DFT results

Within r2SCAN meta-GGA, PtCu3Al6 (P3m1, #156) is found to have a formation energy of -0.4 eV/atom.
ZnTa4In5 (P4/mmm, #123) was studied in DFT-LDA (remark: doubtful: it includes the strain energy of another functional's geometry), where its formation energy equals 0.2 eV/atom.